the gas-phase dissociation EtCHO → CH2CH2CHO + H (parent molecule: propanal) was studied in r²SCAN-D4//ωB97X-D3(BJ) (remark: not checked against measurements), where its bond dissociation energy at 0 K equals 4.08 eV.

the gas-phase dissociation Hnacnac → CH3NHC(CH2)CHC(CH3)NCH3 + H (parent molecule: N,N'-dimethyl-2,4-pentanediimine (enamine)) was studied in r²SCAN-D4//ωB97X-D3(BJ) (remark: not checked against measurements), where its bond dissociation energy at 0 K equals 3.51 eV.

the gas-phase dissociation Si(CF3)Cl2 → SiCl2 + CF3 was studied in CCSD(T)//ωB97X-D3(BJ) (remark: not checked against measurements), where its bond dissociation energy at 0 K equals 1.69 eV.

Within ωB97M-V//ωB97X-D3(BJ), the vapor-phase elimination of atomic F from OsF6 to give OsF5 (remark: not checked against measurements) is found to have a bond dissociation energy at 0 K of 3.26 eV.

Within CCSD(T)//ωB97X-D3(BJ), the vapor-phase elimination of atomic H from SiH(NH2)3 to give Si(NH2)3 (remark: not checked against measurements) is found to have a bond dissociation energy at 0 K of 4.08 eV.

the vapor-phase elimination of atomic H from SiH(CF3) to give Si(CF3) was studied in r²SCAN-D4//ωB97X-D3(BJ) (remark: not checked against measurements), where its bond dissociation energy at 0 K equals 3.12 eV.

the gas-phase dissociation V(NEtMe)2 → V(NEtMe) + NEtMe was studied in ωB97M-V//ωB97X-D3(BJ) (remark: not checked against measurements), where its bond dissociation energy at 0 K equals 3.29 eV.

Within PBE0-D3(BJ)//ωB97X-D3(BJ), the vapor-phase elimination of atomic Br from CF3Br to give CF3 (remark: not checked against measurements) is found to have a bond dissociation energy at 0 K of 2.91 eV.